First-principles data

r²SCAN run on Mg4Al3 (P6_3/m) finished: spectral extent of optical hyperbolicity = 0.00 eV, absorptive part ε_2 of the interband dielectric function averaged from 800 to 2500 nm = 80
r²SCAN run on Ca2Ni3Si5 (Ibam) finished: spectral extent of optical hyperbolicity = 0.00 eV, absorptive part ε_2 of the interband dielectric function averaged from 800 to 2500 nm = 35
r²SCAN run on Ba5In4 (C2/m) finished: spectral extent of optical hyperbolicity = 0.00 eV, absorptive part ε_2 of the interband dielectric function averaged from 800 to 2500 nm = 23
r²SCAN run on Ca4Rh (I4_1/amd) finished: spectral extent of optical hyperbolicity = 0.00 eV, absorptive part ε_2 of the interband dielectric function averaged from 800 to 2500 nm = 35
r2SCAN+rVV10 run on InSb3 (Cmcm) finished: spectral extent of optical hyperbolicity = 0.27 eV, absorptive part ε_2 of the interband dielectric function averaged from 800 to 2500 nm = 39
r²SCAN run on PdPt2Ga6 (P-3m1) finished: spectral extent of optical hyperbolicity = 0.00 eV, absorptive part ε_2 of the interband dielectric function averaged from 800 to 2500 nm = 22
r2SCAN+rVV10 run on BaPd2BiSb (P2_1/m) finished: spectral extent of optical hyperbolicity = 0.00 eV, absorptive part ε_2 of the interband dielectric function averaged from 800 to 2500 nm = 32
r²SCAN run on SrLaAu (Cmcm) finished: spectral extent of optical hyperbolicity = 0.00 eV, absorptive part ε_2 of the interband dielectric function averaged from 800 to 2500 nm = 38
r²SCAN run on Mg6PtAu2 (P-62m) finished: spectral extent of optical hyperbolicity = 0.00 eV, absorptive part ε_2 of the interband dielectric function averaged from 800 to 2500 nm = 44
r²SCAN run on Sr3ScIn12 (P4/mmm) finished: spectral extent of optical hyperbolicity = 0.00 eV, absorptive part ε_2 of the interband dielectric function averaged from 800 to 2500 nm = 58
r²SCAN run on Ni3Zn2Al (P4/mmm) finished: spectral extent of optical hyperbolicity = 0.00 eV, absorptive part ε_2 of the interband dielectric function averaged from 800 to 2500 nm = 18
r²SCAN run on Ca2NiIr3Si4 (P-4m2) finished: spectral extent of optical hyperbolicity = 0.00 eV, absorptive part ε_2 of the interband dielectric function averaged from 800 to 2500 nm = 49